DFT results

At the r²SCAN level, the (211) surface plane of BaIn in No. 221 shows a surface energy σ of 0.55 J m⁻².